[DFT-PBEsol] MgCdS2 in Pna21, (100) surface, 7.1 Å film: conduction band minimum below the vacuum level = 3.91 eV